DFT results

DFT (r2SCAN) predicts that a Mg_In-Zn_In pair in bixbyite diindium trioxide (Ia-3) (charge 0, on the In site with 6 O at 2.13 to 2.23 Å) has a Q_In (Bader, single atom at r = 3.0 Å from the defect centre) of 1.92 e, an O QTAIM charge (single atom, 3.1 Å from the defect centre, lower-valued of 2 site types there) of -1.27 e, a partial charge q from Bader analysis of one O atom 3.1 Å away from the defect center, the higher in signed value of 2 types there of -0.78 e, a Q_O (Bader, single atom at r = 3.5 Å from the defect centre) of -1.29 e, a Q_O (Bader, single atom at r = 3.8 Å from the defect centre) of -1.34 e and a Q_In (Bader, single atom at r = 4.3 Å from the defect centre) of 1.94 e.